We ran HSE06 + SOC on holes in orthorhombic calcium pyroniobate [No. 36] and found that its Seebeck coefficient α for a doping density of 1e+18/cm³ at 900 K is 790 uV/K, its Seebeck coefficient α for a doping density of 1e+19/cm³ at 900 K is 592 uV/K, its Seebeck coefficient α for a doping density of 1e+20/cm³ at 900 K is 394 uV/K and its Seebeck coefficient α for a doping density of 1e+21/cm³ at 900 K is 201 uV/K. When electrons in hexagonal Rh3LaSi2 [No. 191] is calculated with r2SCAN + SOC (remark: The undoped crystal's own electrons and holes change the coefficient by 10 μV/K or more up to 10²¹ per cm³ at 300 K, up to 10²¹ at 600 K and up to 10²¹ at 900 K, and the second set's often at heavier doping and lower temperature too. Those values, of which some even have their sign reversed, hang on the overlap, and on giving electrons and holes the same relaxation time), the Seebeck coefficient α for a doping density of 1e+18/cm³ at 900 K is -2 uV/K, the Seebeck coefficient α for a doping density of 1e+19/cm³ at 900 K is -2 uV/K, the Seebeck coefficient α for a doping density of 1e+20/cm³ at 900 K is -3 uV/K and the Seebeck coefficient α for a doping density of 1e+21/cm³ at 900 K is -5 uV/K. We ran r2SCAN + SOC on holes in trigonal ordered Cd0.25Zn0.75O [No. 156] (remark: The undoped crystal's own electrons and holes change the coefficient by 10 μV/K or more up to 10¹⁸ per cm³ at 600 K and up to 10¹⁹ at 900 K, and the second set's often at heavier doping and lower temperature too. Those values, of which some even have their sign reversed, hang on the gap, and on giving electrons and holes the same relaxation time. r2SCAN usually makes a gap too narrow. HSE06 gives these bands a gap of 1.70 eV) and found that its Seebeck coefficient α for a doping density of 1e+18/cm³ at 900 K is -262 uV/K, its Seebeck coefficient α for a doping density of 1e+19/cm³ at 900 K is 171 uV/K, its Seebeck coefficient α for a doping density of 1e+20/cm³ at 900 K is 379 uV/K and its Seebeck coefficient α for a doping density of 1e+21/cm³ at 900 K is 196 uV/K. When holes in orthorhombic SnTi3O8 [No. 71] is calculated with HSE06 + SOC, the Seebeck coefficient α for a doping density of 1e+18/cm³ at 900 K is 716 uV/K, the Seebeck coefficient α for a doping density of 1e+19/cm³ at 900 K is 518 uV/K, the Seebeck coefficient α for a doping density of 1e+20/cm³ at 900 K is 321 uV/K and the Seebeck coefficient α for a doping density of 1e+21/cm³ at 900 K is 143 uV/K.